First-principles data

We ran transition-state theory on r2SCAN+rVV10 on tricarbonyl(1,3-cyclohexadiene)ruthenium adsorbed on a full inhibitor layer of bis(dimethylamino)dimethylsilane (bound by SiMe2(NMe2)2 + H* → SiC4H12N* + C2H7N; 2.1 per nm²) on amorphous SiO₂ film surface with an areal OH density of 4.1/nm² (1.45 nm² cell) (remark: not checked against measurements; one patch of a glass that a learned potential made; the slab has a lower form; with estimated vibrations) and found that its E_a(molecular desorption, 250 °C) in the Arrhenius rate law is 0.62 eV, its log10 A (s⁻¹), molecular desorption, 250 °C is 18.1, its log10 of the rate coefficient for molecular desorption in s⁻¹ at 150 °C is 10.6, its log10 of the rate coefficient for molecular desorption in s⁻¹ at 250 °C is 12.1 and its log10 of the rate coefficient for molecular desorption in s⁻¹ at 350 °C is 13.0.